DFT results

Within TASK, V_Si near the interface of SiO2 on the polar faces of 4H-SiC, model 3 (5.8 Å into 4H-SiC from interface 1 (Si face, (0001), 4H-SiC/SiO2), site bonded to 4 C) (remark: one site in one model; the defect moves or rebonds away from this site; includes a wider rearrangement of the stack; the same calculation in HSE06 missed its lab check) is found to have a defect level (+2/+1) above EV of 4H-SiC of 1.10 eV and a defect level (+1/0) above EV of 4H-SiC of 1.86 eV.